Calculated properties

Calculations on C₂₈H₂₈CoN₂O₁₂ in P-1, #2 with r2SCAN+rVV10 yield a modulus of elasticity in shear of 12.0 GPa, a Young's modulus of 30.9 GPa, a Poisson's ratio (μ) of 0.29, a density of 1.77 g cm⁻³, a K of 20.8 GPa and an A_U of 3.5.